DFT results

According to DFT-r2SCAN, Ac2P3N7 (C2/c) has an energy above the convex hull of 0.0 meV per atom, an E_coh of 5.46 eV atom⁻¹, a mass density of 6.83 g/cc and a ΔH_f (incl. SOC) of -1.233 eV atom⁻¹.